PdO + Br channel of gas-phase PdOBr dissociation by PBE0-D3(BJ)//ωB97X-D3(BJ) (remark: not checked against measurements) -> bond dissociation energy D_0 2.64 eV
hydroxylated m-ZrO2(-111) slab carrying 4.5 bridging OH per nm², reaction Hf(MeCp)2Me(OMe) → Hf(MeCp)2(OMe)* + Me* (Hf(MeCp)2Me(OMe) = methoxo(methyl)bis(methylcyclopentadienyl)hafnium), 1.33 nm² periodic slab model by rev-vdW-DF2//r2SCAN+rVV10 (remark: r2SCAN+rVV10 missed its lab check on barriers; includes a rearrangement of the surface) -> reaction barrier from the adsorbed state 1.03 eV
elementary step CHC* → CH* + C* on the Si termination of MnP-type RhSi(011) in the b < a < c cell setting by harmonic transition-state theory on rev-vdW-DF2 (remark: this method missed its lab check on barriers) -> decadic logarithm of the forward rate coefficient in s⁻¹ at 200 °C -14.7, decadic logarithm of the forward rate coefficient in s⁻¹ at 300 °C -9.8, decadic logarithm of the forward rate coefficient in s⁻¹ at 400 °C -6.4, log₁₀(k_−1/s⁻¹), reverse step, per site with θ = 1 for each reacting adsorbate, T = 300 °C 3.1
Hf (hafnium) (space group P63/mmc, no. 194), Co solute by optB86b-vdW on r2SCAN geometries (remark: the same calculation in r2SCAN missed its lab check on differences between solutes; this route is in doubt) -> activation energy for vacancy-mediated diffusion at equilibrium, referenced to the most stable site 2.97 eV